Calculated properties

## Ag1 Ba1 Si6 (space group P4/mmm)
PET-OMat-S (machine-learned potential) results
G<sub>VRH</sub>: 22.04 GPa
isotropic Young's modulus in the Voigt–Reuss–Hill (VRH) scheme: 59.66 GPa
elastic constant C<sub>11</sub>: 104.3 GPa
elastic constant C<sub>12</sub>: 53.67 GPa
elastic constant C<sub>13</sub>: 41.71 GPa
elastic constant C<sub>33</sub>: 128.2 GPa

## C1 Pb1 Si8 (space group R3m)
GFN1-xTB (tight binding) results
mean atomic volume: 21.3 Å^3/atom

## ZrTe2S6 (space group C2/m)
rVV10 results
conduction-band effective mass: 0.42 m0

## Au1 C2 K1 (space group P4/mmm)
TM results
ΔE<sub>f</sub>: 0.26 eV atom⁻¹

## Cu6 Ir1 Ti1 (space group P4/mmm)
DFT-PBEsol results
lowest zone-center optical phonon frequency (negative if imaginary): 115.4 cm-1

## B5 N3 Sb2 (space group Imm2)
PBEsol+SOC results
ΔE<sub>f</sub>: -0.05 eV atom⁻¹

## SrLiO2 (space group P4/mmm)
DFT-r2SCAN results
ΔE<sub>f</sub>: -2.02 eV atom⁻¹

## Au1 In2 Ni3 (space group P6/mmm)
MACE-MPA-0 (machine-learned potential) results
ΔE<sub>f</sub>: -0.05 eV atom⁻¹